Simulation summary

Within HSE06, trigonal Mo3WTi2C6 in P-3m1, trigonal is found to have a calculated band-gap energy of 0.00 eV. Within TPSS, hexagonal Mn5Ni in P-62m, hexagonal is found to have a calculated band-gap energy of 0.00 eV. orthorhombic HfZr2Pt4Bi4 in Aem2, orthorhombic was studied in HSE06, where its calculated band-gap energy equals 0.77 eV. trigonal RbAgSiCl6 in P312, trigonal was studied in DD-r2SCANH, where its calculated band-gap energy equals 6.24 eV. trigonal Ba3HfMn2O9 in P3m1, trigonal was studied in rSCAN, where its calculated band-gap energy equals 1.73 eV. trigonal Sn3HfS3Se5 in P3m1, trigonal was studied in HSE06, where its calculated band-gap energy equals 1.24 eV. hexagonal NbCrPt6 in P-6m2, hexagonal was studied in HISS, where its calculated band-gap energy equals 0.00 eV. Within EV93, rhombohedral Co3AgCu2Au2 in R3m, rhombohedral is found to have a calculated band-gap energy of 0.00 eV. Fe4CoNi15 in P4/mmm (at 12 GPa) was studied in HSE06, where its calculated band-gap energy equals 0.00 eV. Within SOGGA11, triclinic SrCaCd4Al4N8 in P1, triclinic is found to have a calculated band-gap energy of 1.06 eV. Within r2SCAN, cubic InFeIr2 in Pm-3m, cubic is found to have a calculated band-gap energy of 0.00 eV. Pb2Zn2SeTe3 in P-4m2 was studied in PBEsol0, where its calculated band-gap energy equals 1.17 eV. tetragonal ErCoC in P42/mmc, tetragonal (-0.8% uniaxial strain parallel to [100]) was studied in HSE06, where its calculated band-gap energy equals 0.00 eV. Within HSEsol, tetragonal Ti3MoRu3Co in P4mm, tetragonal is found to have a calculated band-gap energy of 0.00 eV. Within WC, fergusonite lutetium tantalate in C2/c, monoclinic (biaxial ε∥ = +2%, (100) plane) is found to have a calculated band-gap energy of 3.99 eV. hexagonal La2PtAs2 in P63/mmc, hexagonal (biaxial ε∥ = -1.5%, (0001) plane) was studied in HSE06, where its calculated band-gap energy equals 0.00 eV.